First-principles data

Crystal, Symmetry, Case, Functional, Remark, Result
WTiCSi, R3m, -, DFT (r2SCAN), -, formation energy -0.4 eV atom⁻¹
Ti₂HgN₂, P4mm, -, PET-OMAD-S (machine-learned potential), -, cell volume per atom 16 A^3/atom
FePt2Li, P4/mmm, -, DFT-PBE, not the ground state, cell volume per atom 14 A^3/atom
LiMnBi₂, P4/nmm, -, DFT (r2SCAN), not the ground state, total magnetic moment per atom 1.0 Bohr magnetons per atom
TiTa, R3̄m, -, DFT-PBE, -, mass per unit volume 10.52 g/cm³; mean NN distance 2.943 Å; a-axis lattice constant 2.947 Å; c-axis length 14.41 Å; shortest Ti nearest-neighbor distance 2.943 Å
ReMn5Pt2, P4/mmm, -3% biaxial strain in the (001) plane, DFT (LDA), -, electronic DOS in a window of about ±0.2 eV centered on the Fermi energy 0.772 states/eV per atom; spin polarization P close to the Fermi level -9.55 %; largest local spin magnetic moment μ_spin 2.619 Bohr magnetons
Ru4CSi3, R3, -, MACE-MPA-0 (machine-learned potential), without LO-TO splitting, ω_max(Γ) 523 cm-1
Cu2InGaO4, P-3m1, -, MACE-MPA-0 (machine-learned potential), -, cell volume per atom 13 A^3/atom